First-principles data

Au overlayer formed on Pd(100) at T = 330 K and F = 0.003 ML s⁻¹
functional: PBE hop and exchange barriers with kinetic Monte Carlo
share of atoms swapped into the seed layer: 0.0 %

Pd on Pd(100) at +2% strain, at 540 K and 0.3 ML/s
functional: PBE hop and exchange barriers with kinetic Monte Carlo
share of atoms swapped into the seed layer: 0.0 %

Cu on Pd(100), at 310 K and 0.05 ML/s
functional: PBE hop and exchange barriers with kinetic Monte Carlo
share of atoms swapped into the seed layer: 0.0 %

Al on Al(100) at −2% strain, at 285 K and 0.5 ML/s
functional: PBE hop and exchange barriers with kinetic Monte Carlo
share of atoms swapped into the seed layer: 0.0 %

Rh/Rh(100) at 520 K and 0.05 ML/s
functional: PBE hop and exchange barriers with kinetic Monte Carlo
share of atoms swapped into the seed layer: 0.0 %